First-principles data

1. In2GaTe3 [P-3m1]: vdW-DF2 average DOS within approximately ±0.2 eV of the Fermi level 0.479 states/eV per atom, VRH shear modulus G 9.80 GPa, Young's modulus E in the Hill approximation 26.01 GPa, elastic stiffness constant C11 42.72 GPa, elastic stiffness constant C12 22.27 GPa, elastic stiffness constant C13 16.43 GPa
2. Nb2NiRh3Al6 [I4mm]: PET-OMat-S (machine-learned potential) incompressibility 164 GPa
3. SrCa2O3 [Immm]: r²SCAN+D4 (remark: without LO-TO splitting) highest Γ-point phonon frequency 544 cm^-1
4. TiPdNi2Ge2 [P4mm]: GGA-PBEsol average volume per atom 13.6 A^3/atom
5. Mg2ScNbO6 [C2/m]: GGA-PBEsol directional harmonic mean hole mass ⟨1/m_h*⟩⁻¹ 1.100 m0, VRH shear modulus G 89.10 GPa, Young's modulus E in the Hill approximation 229.2 GPa, Poisson's ratio ν_H in the Hill approximation 0.286, aggregate compressional wave velocity V_P 8.386 km/s
6. Ga6N5P [P31m]: r²SCAN+rVV10 calculated bandgap 1.77 eV
7. V2RhC [R3m]: SOGGA average DOS within approximately ±0.2 eV of the Fermi level 0.743 states/eV per atom, average Fermi velocity 2.766 10⁵ m/s
8. ZrTiAg2Si4 [P4mm]: BLYP calculated bandgap 0.00 eV
9. Cu4Ta3NbO12 [C2]: GGA-PBEsol average volume per atom 13.8 A^3/atom
10. Ga2Al3As5 [I-4m2]: HISS average volume per atom 22.6 A^3/atom
11. Sn4N [Cmmm]: MACE-MPA-0 (machine-learned potential) E_form 0.35 eV atom⁻¹
12. AuAg3In2 [Pm]: GGA-PBEsol E_form -0.07 eV atom⁻¹
13. TlSbF6 [C2/m], -1% (001) biaxial strain: HSE calculated smallest valence-to-conduction band gap at the same k-point 5.549 eV
14. SrCaO2 [P4/nmm], 2 + 2 superlattice: PBEsol+D3(BJ) (remark: doubtful: it includes the strain energy of another functional's geometry) E_form -3.00 eV atom⁻¹
15. Mg5SSe4 [Immm], +2.4% uniaxial strain along [010]: PET-OMat-S (machine-learned potential) average volume per atom 20.5 A^3/atom
16. Cu3AsSe3S [R3m], 2 GPa: HSE calculated bandgap 0.00 eV